Computed values

K2MgPbTe4 (I-42m) by B3PW91 → calculated direct gap E<sub>g</sub>,dir 1.426 eV
CdInAsS (R3m), uniaxially strained by +0.75% along [0001] by r2SCAN+D4 → calculated direct gap E<sub>g</sub>,dir 0.477 eV